Compound & Space group & System & Method & Result \\
\hline
In5GaSe4S2 & Cm & sheet, 2 layers & PBE+D3(BJ) & cleaving energy 0.31 J/m^2 \\
Mg$_2$Cd$_2$SeTe$_3$ & Pmmm & neutral Se vacancy, periodic cell with 32 atoms & r2SCAN meta-GGA & electronic DOS in a window of about ±0.4 eV centered on the Fermi energy 0.103 states/eV per atom \\